The reaction O-Fe(C5H5)* + H2 → O-FeH* + CpH (co-reactant's ligand exchange; following O-H* + FeCp2 → O-Fe(C5H5)* + CpH; the grafted Fe is bonded to one O and one OH of the surface) on α-cristobalite SiO2(101) terminated by 4.9 non-geminal single silanol groups per nm² (1.63 nm² cell) was studied in transition-state theory on HSE06-D3(BJ)//r²SCAN+rVV10 (remark: r2SCAN+rVV10 missed its lab check on barriers; the products lie above the transition state), where its lg(r/s⁻¹) per free surface site, gas → TS, 1 Torr, 100 °C equals -11.1, its lg(r/s⁻¹) per free surface site, gas → TS, 1 Torr, 200 °C equals -8.0, its lg(r/s⁻¹) per free surface site, gas → TS, 1 Torr, 300 °C equals -6.0 and its lg(r/s⁻¹) per free surface site, gas → TS, 1 Torr, 400 °C equals -4.6.
The etch step (*Ge)2(*GeF)GeF + NH3(g) → (*Ge)2(*GeF)Ge(NH2) + HF(g) (NH3 replacing F) on Ge(100)-(2×1):F with one F per dimer atom (1.28 nm² cell) was studied in transition-state theory on HSE06-D3(BJ)//r²SCAN+rVV10 with a ωB97M-V cluster correction (remark: r2SCAN+rVV10 missed its lab check on barriers; a lower path may exist; the products lie above the transition state), where its common logarithm of the rate in s⁻¹ per empty site for crossing the barrier from the gas at 1 Torr and 600 °C equals 3.9, its log₁₀ of the surface reaction rate constant k (s⁻¹) from the adsorbed state at 25 °C equals 7.8, its log₁₀ of the surface reaction rate constant k (s⁻¹) from the adsorbed state at 250 °C equals 9.7 and its log₁₀ of the surface reaction rate constant k (s⁻¹) from the adsorbed state at 600 °C equals 10.7.